Computed values

crystal, space group, functional, bulk modulus [GPa], measured
trigonal ordered GaTe0.375Se0.375S0.25, P3m1, MACE-MPA-0+D3(BJ) (machine-learned potential), 33, -
tetragonal BiCa2, I4/mmm, PET-MAD-S 1.6 (machine-learned potential), 31, -
orthorhombic ordered Si0.5Ge0.5, Imm2, SevenNet-l3i5 (machine-learned potential), 78, -
orthorhombic CoFeNiPt, Pmmm, SevenNet-l3i5 (machine-learned potential), 203, -
orthorhombic BaO6PbSn2, Pmm2, MACE-MPA-0 (machine-learned potential), 119, -
rhombohedral Co2NiPtSi8, R3m, SevenNet-l3i5 (machine-learned potential), 157, -
α-aluminum, -, DFT (PBEsol), 83, "bulk modulus 76 GPa (polycrystal, average value)"
monoclinic Co2Rh, C2/m, PET-OMat-S (machine-learned potential), 108, -
trigonal AsGaInN, P3m1, PET-OMat-S (machine-learned potential), 79, -
W, Im-3m, DFT (PBEsol), 327, bulk modulus 311 GPa (bcc)
LiLaTi2O6, P4/mmm, DFT (PBE), 179, -
Ti, Fm-3m, EAM (force field), 98, Ti (phase not stated): bulk modulus 109.5 GPa (80 K)